When CuNbS2 (space group P63/mmc) is calculated with r2SCAN shifted to the HSE06 gap, the refractive index in the long-wavelength limit is 3.59, the high-frequency dielectric constant ε∞ is 12.9, the RI at 589 nm is 4.18, the static electronic birefringence is 0.475, the Δn(589 nm) is 0.321 and the direct-transition absorption onset at α = 1 × 10⁴ cm⁻¹ is 1.37 eV.

We ran r2SCAN shifted to the HSE06 gap on β-zinc pyrovanadate and found that its refractive index in the long-wavelength limit is 2.18, its high-frequency dielectric constant ε∞ is 4.75, its RI at 589 nm is 2.28, its static electronic birefringence is 0.108, its Δn(589 nm) is 0.107 and its Abbe number is 16.

When NaPH2Se2 (space group C2/m) is calculated with r2SCAN+rVV10 shifted to the HSE06 gap, the refractive index in the long-wavelength limit is 2.08, the high-frequency dielectric constant ε∞ is 4.34, the RI at 589 nm is 2.17, the static electronic birefringence is 0.432, the Δn(589 nm) is 0.509 and the Abbe number is 15.

We ran r2SCAN+U shifted to the HSE06 gap on Mg2CoWO6 (space group R3) and found that its refractive index in the long-wavelength limit is 2.11, its high-frequency dielectric constant ε∞ is 4.44, its RI at 589 nm is 2.19, its static electronic birefringence is 0.026, its Δn(589 nm) is 0.027 and its Abbe number is 18.